Computed values

When the band of the antisymmetric C-H stretch of CH2 bonded to two C (one mode per cell) at the reacting site before the step O-Ru(EtCp)* + N2H4 → O-Ru(NHNH2)* + EtCpH (earlier: Ru(EtCp)(dmpd) binds at O-H and loses dmpd as Hdmpd; dmpd = 2,4-dimethylpentadienyl) on α-cristobalite SiO2(101) surface with 4.9 single silanol groups per nm² (lateral cell size 1.6 nm²) is calculated with GGA-PBEsol (remark: not checked against measurements; another conformer than in r2SCAN+rVV10), the IR intensity per cell with the field normal to the surface is 1.9 km/mol.

We ran GGA-PBEsol on the band of the skeletal bend at C bonded to two C and O (mixed with the rock of CH3 bonded to C; the 3rd highest in wavenumber of 4 such; 2 modes per cell) at the reacting site after the step Si-H* + Ir(acac)3 → Si-Ir(acac)2* + Hacac on Si(100)-(2×1), with one H on each dimer atom (1.2 nm² cell) (remark: not checked against measurements; the product may have lower forms) and found that its IR intensity per cell with the field normal to the surface is 0.4 km/mol.

We ran GGA-PBEsol on the band of the umbrella of CH3 bonded to Si (3 modes per cell) at the reacting site after the step N-H* + SiMe3(NMe2) → N-SiMe3* + HNMe2 on amorphous Si3N4 at surface coverages of 4.3 nm⁻² for NH2 and 4.3 nm⁻² for NH (lateral cell size 1.2 nm²) (remark: not checked against measurements; one small patch, and a learned potential made the glass; the product may have lower forms; rough, from few k-points) and found that its integrated IR absorption intensity per cell, summed over both in-plane polarisations is 92 km/mol.

We ran rev-vdW-DF2 on the band of the antisymmetric C-H stretch of CH3 bonded to three Ru (one mode per cell) at the reacting site after the step AlMe2(OiPr) → AlMe(OiPr)* + Me* on bare Ru(0001) (1.0 nm² cell) (remark: not checked against measurements; the product may have lower forms) and found that its IR intensity per cell with the field normal to the surface is 0.0 km/mol.

When the band of the symmetric Mo-N stretch of NH bonded to C and two Mo (mixed with the skeletal bend at C bonded to two C, Mo and N; one mode per cell) at the reacting site after the step aniline → NHPh* + H* (aniline dissociates at a bond to H) on clean (110) surface of molybdenum (lateral cell size 1.1 nm²) is calculated with rev-vdW-DF2 (remark: not checked against measurements; the product may have lower forms), the IR intensity per cell with the field normal to the surface is 0.4 km/mol.

When the band of the O-H stretch of OH bonded to two Hf (one mode per cell) at the reacting site before the step O-H* + SiMe3(NMe2) → O-SiMe3* + HNMe2 on amorphous HfO2 slab bearing 6.7 OH per square nanometer of surface (lateral cell size 1.2 nm²) is calculated with r2SCAN+rVV10 (remark: not checked against measurements; one small patch, and a learned potential made the glass), the IR intensity per cell with the field normal to the surface is 41 km/mol.